DFT results

When Ir incorporated on the Hf sublattice in monoclinic HfO2 (net spin moment: 1 μB for charge -4, 0 μB for charge -5, metastable defect configuration for charge -4) is calculated with DD-r2SCAN + one-dimensional multiphonon theory with HSE06 coupling (remark: it has rearranged away from the named sites; one charge is never the lowest (negative U); an unsure charge correction; the repulsion is overstated; such values missed their lab check badly, and real capture can be far faster), the direct multiphonon electron capture cross-section at 300 K, charge state -4 is 5.1e-22 cm².